When N substituting for S (next to 3 Nb) in NbWS2Se2 [P3m1] (1 in 8) is calculated with vdW-DF-C09, the N(E) within ~0.4 eV of EF is 0.359 states/eV per atom. We ran GGA-PBEsol on Fe on the Co site (site 3 of 3) in TaWCo4 [P-6m2, No. 187] (4.17% Fe-doped) and found that its length of lattice vector a is 4.660 Å, its unit-cell edge length c is 7.593 Å, its average of the 6 shortest interatomic distances from the doping site is 2.323 Å and its change in average atomic volume is 0.136 %.